{"compound": "amorphous SiO2 with an areal fluorine density of 4.1 atoms/nm²", "system": "etch step (*O)SiF3 + *Si-F → *O-*Si + SiF4(g) (SiF4 leaving, with a neighbour's F; once the site has reacted with 2 HF), at the Si atom initially coordinated to three F at 1.56, 1.57 and 1.57 Å and one O at 1.60 Å, breaking the 1.60 Å bond, 1.45 nm² supercell", "method": "r2SCAN+rVV10", "remark": "one patch of a glass that a learned potential made; one site of one small amorphous model; the surface is metastable, as it has a lower form", "zero-point energy change from initial to transition state [eV]": -0.02, "zero-point correction to the reaction energy to the separated products [eV]": -0.05}